Calculated properties

1. Pd2Ni2SeSTe2 in P3m1, 1 + 1 superlattice: GGA-PBE ΔH<sub>f</sub> -0.21 eV per atom
2. Na<sub>2</sub>TaNbO<sub>6</sub> in R3: GGA-PBE volume 12.3 Å³ per atom
3. orthorhombic silicon disulfide in Ibam: r²SCAN+D3(BJ) calculated electronic band gap 3.13 eV
4. InAlP<sub>2</sub> in Pmc2<sub>1</sub>: PBE+D3 CBM effective mass 0.28 m₀
5. LiCuClBr in Pm, 1:1 superlattice: PBE+D3 (remark: doubtful) directionally averaged hole effective mass (harmonic mean) 1.133 m₀
6. Sb<sub>2</sub>Se<sub>2</sub>Te, atomically thin sheet: PBE+D3(BJ) electron affinity 4.57 eV
7. Bi<sub>2</sub>SeTe<sub>2</sub>, atomically thin sheet: DFT-LDA electron affinity 4.75 eV
8. hcp cadmium in P6<sub>3</sub>/mmc: GGA-PBE calculated electronic band gap 0.00 eV [lab value: band gap 0 eV (a metal, no gap)]
9. Pt<sub>3</sub>SnPbTeS in R3m, 2:2 superlattice: GGA-PBEsol (remark: doubtful: it relaxed to a cell whose proportions differ from the given one's by over 8%) volume 21.2 Å³ per atom
10. Cd<sub>2</sub>SSe in P-4m2: GGA-PBE volume 27.9 Å³ per atom
11. anatase hafnium oxide in I4<sub>1</sub>/amd: HSEsol calculated electronic band gap 5.95 eV [lab value: HfO2 (phase not stated): band gap 5.6 eV]
12. hcp lithium in P6<sub>3</sub>/mmc: LAK calculated electronic band gap 0.00 eV [lab value: Li (phase not stated): band gap 0 eV (a metal, no gap)]
13. Ba<sub>2</sub>CoAgAs<sub>2</sub> in Pmm2: MACE-MPA-0 (machine-learned potential) arithmetic mean of the Voigt and Reuss shear moduli 26.18 GPa, Hill Young's modulus E<sub>H</sub> 65.23 GPa
14. cubic MgRbF<sub>3</sub>: GGA-PBEsol calculated electronic band gap 6.72 eV
15. MoSeTe, sheet: DFT-LDA (remark: doubtful) electron affinity 3.63 eV
16. MgCdO<sub>2</sub> in Cm: MACE-MPA-0 (machine-learned potential) ΔH<sub>f</sub> -1.93 eV per atom